First-principles data

1. AuSn3 (Fm-3m): r²SCAN electronic DOS in a window of about ±0.2 eV centered on the Fermi energy 0.452 states/eV per atom
2. CN3Nb2V2 (Cm): r2SCAN+D3(BJ) electronic DOS in a window of about ±0.2 eV centered on the Fermi energy 0.431 states/eV per atom